DFT results

According to DFT-r2SCAN, spinel lithium tetrachlorozincate has a band center of the strongest IR absorption of 238 cm^-1, an integrated molar absorption coefficient of the strongest IR band of 1787 km/mol, a total integrated IR intensity of 1922 km/mol and a largest ωLO among the polar modes of 368 cm^-1. According to DFT-r2SCAN, B6 O18 Rh1 Sr6 Y1 (R3̄) has a band center of the strongest IR absorption of 1188 cm^-1, an integrated molar absorption coefficient of the strongest IR band of 8589 km/mol, a total integrated IR intensity of 24479 km/mol and a largest ωLO among the polar modes of 1349 cm^-1. According to r2SCAN and HSE06, Cl1 Gd1 O3 Se1 (Pnma) has a band center of the strongest IR absorption of 643 cm^-1, an integrated molar absorption coefficient of the strongest IR band of 1069 km/mol, a total integrated IR intensity of 3714 km/mol and a largest ωLO among the polar modes of 901 cm^-1. According to r2SCAN+U and HSE06, Hf1 Mn1 O4 (P2/c) has a band center of the strongest IR absorption of 429 cm^-1, an integrated molar absorption coefficient of the strongest IR band of 1661 km/mol, a total integrated IR intensity of 7099 km/mol and a largest ωLO among the polar modes of 778 cm^-1. At the r2SCAN+U and HSE06 level, B2 O4 V1 (C2/c) shows a band center of the strongest IR absorption of 1007 cm^-1, an integrated molar absorption coefficient of the strongest IR band of 1860 km/mol, a total integrated IR intensity of 6224 km/mol and a largest ωLO among the polar modes of 1220 cm^-1. At the r2SCAN and HSE06 level, Fe1 In1 La3 S7 (P6₃) shows a band center of the strongest IR absorption of 173 cm^-1, an integrated molar absorption coefficient of the strongest IR band of 1606 km/mol, a total integrated IR intensity of 5874 km/mol and a largest ωLO among the polar modes of 371 cm^-1. At the r2SCAN+rVV10 and r2SCAN level, Bi2 Ge1 Se4 (R3̄m) shows a band center of the strongest IR absorption of 8 cm^-1, an integrated molar absorption coefficient of the strongest IR band of 3913 km/mol, a total integrated IR intensity of 4868 km/mol and a largest ωLO among the polar modes of 186 cm^-1. According to DFT-r2SCAN, Ag7PS6 (P213) has a band center of the strongest IR absorption of 505 cm^-1, an integrated molar absorption coefficient of the strongest IR band of 1131 km/mol, a total integrated IR intensity of 2806 km/mol and a largest ωLO among the polar modes of 527 cm^-1. At the DFT-r2SCAN level, In1 S2 Sc1 (R3m) shows a band center of the strongest IR absorption of 223 cm^-1, an integrated molar absorption coefficient of the strongest IR band of 1612 km/mol, a total integrated IR intensity of 3251 km/mol and a largest ωLO among the polar modes of 369 cm^-1. At the r2SCAN+U and HSE06 level, Ca1 Mn1 O4 Sn1 (Imma) shows a band center of the strongest IR absorption of 355 cm^-1, an integrated molar absorption coefficient of the strongest IR band of 1391 km/mol, a total integrated IR intensity of 4290 km/mol and a largest ωLO among the polar modes of 676 cm^-1. At the DFT-r2SCAN level, silver thioarsenate (Pmn2₁) shows a band center of the strongest IR absorption of 358 cm^-1, an integrated molar absorption coefficient of the strongest IR band of 409 km/mol, a total integrated IR intensity of 1494 km/mol and a largest ωLO among the polar modes of 393 cm^-1. According to DFT-r2SCAN, F1 O10 Rb2 Sc1 Si4 (I4/m) has a band center of the strongest IR absorption of 1034 cm^-1, an integrated molar absorption coefficient of the strongest IR band of 5388 km/mol, a total integrated IR intensity of 13709 km/mol and a largest ωLO among the polar modes of 1181 cm^-1. At the DFT-r2SCAN level, strontium orthostannate (P4₂/ncm) shows a band center of the strongest IR absorption of 253 cm^-1, an integrated molar absorption coefficient of the strongest IR band of 697 km/mol, a total integrated IR intensity of 4666 km/mol and a largest ωLO among the polar modes of 735 cm^-1. According to DFT-r2SCAN, Zn2PtO4 (P4322) has a band center of the strongest IR absorption of 553 cm^-1, an integrated molar absorption coefficient of the strongest IR band of 627 km/mol, a total integrated IR intensity of 3350 km/mol and a largest ωLO among the polar modes of 656 cm^-1. According to r2SCAN+rVV10 and r2SCAN, Mg1 Sr1 Te2 (R3̄m) has a band center of the strongest IR absorption of 149 cm^-1, an integrated molar absorption coefficient of the strongest IR band of 845 km/mol, a total integrated IR intensity of 1264 km/mol and a largest ωLO among the polar modes of 244 cm^-1. At the r2SCAN and HSE06 level, PdZrF6 (R-3) shows a band center of the strongest IR absorption of 468 cm^-1, an integrated molar absorption coefficient of the strongest IR band of 1677 km/mol, a total integrated IR intensity of 3281 km/mol and a largest ωLO among the polar modes of 639 cm^-1. At the DFT-r2SCAN level, Mg2ZnSeS2 (Cmc21) shows a band center of the strongest IR absorption of 333 cm^-1, an integrated molar absorption coefficient of the strongest IR band of 438 km/mol, a total integrated IR intensity of 1949 km/mol and a largest ωLO among the polar modes of 402 cm^-1. According to DFT-r2SCAN, La2OSeF2 (R-3m) has a band center of the strongest IR absorption of 257 cm^-1, an integrated molar absorption coefficient of the strongest IR band of 1058 km/mol, a total integrated IR intensity of 3233 km/mol and a largest ωLO among the polar modes of 536 cm^-1. At the r2SCAN+U and HSE06 level, α-Sr₂CrO₄ shows a band center of the strongest IR absorption of 230 cm^-1, an integrated molar absorption coefficient of the strongest IR band of 2367 km/mol, a total integrated IR intensity of 9608 km/mol and a largest ωLO among the polar modes of 743 cm^-1. At the DFT-r2SCAN level, La1 O6 Sb1 Sn1 (P312) shows a band center of the strongest IR absorption of 489 cm^-1, an integrated molar absorption coefficient of the strongest IR band of 1607 km/mol, a total integrated IR intensity of 6816 km/mol and a largest ωLO among the polar modes of 682 cm^-1. According to DFT-r2SCAN, LiAlSi2O6·H2O (P1) has a band center of the strongest IR absorption of 1104 cm^-1, an integrated molar absorption coefficient of the strongest IR band of 899 km/mol, a total integrated IR intensity of 8742 km/mol and a largest ωLO among the polar modes of 3758 cm^-1. According to DFT-r2SCAN, LaBiO3 (R3c) has a band center of the strongest IR absorption of 214 cm^-1, an integrated molar absorption coefficient of the strongest IR band of 1316 km/mol, a total integrated IR intensity of 5316 km/mol and a largest ωLO among the polar modes of 548 cm^-1. According to r2SCAN+rVV10 and HSE06, Gd1 Ge1 K1 S4 (P2₁) has a band center of the strongest IR absorption of 234 cm^-1, an integrated molar absorption coefficient of the strongest IR band of 272 km/mol, a total integrated IR intensity of 1863 km/mol and a largest ωLO among the polar modes of 447 cm^-1. At the DFT-r2SCAN level, B12 H12 I1 Rb3 (R3̄m) shows a band center of the strongest IR absorption of 2537 cm^-1, an integrated molar absorption coefficient of the strongest IR band of 2229 km/mol, a total integrated IR intensity of 4979 km/mol and a largest ωLO among the polar modes of 2587 cm^-1.